First-principles data

With r²SCAN+rVV10, we obtain for an m-HfO$_{2}$ (001) slab in vacuum (P21/c, 6 cation layers) (unpassivated slab, 2×1 in-plane supercell, 1 Ca in place of Hf and 1 missing O per 53 Å², dopants in the second cation plane) (remark: not checked against measurements; includes a lasting rearrangement of the host; includes a move of the O vacancy to the surface) a site-averaged calcium effective coordination number of 5.7, an average length of the bonds formed by calcium of 2.339 angstrom, a mean QTAIM charge of Ca of 1.60 e, a shortest Ca–V_O distance of 3.57 angstrom and an average change in bond vectors far from the dopants of 0.09 angstrom.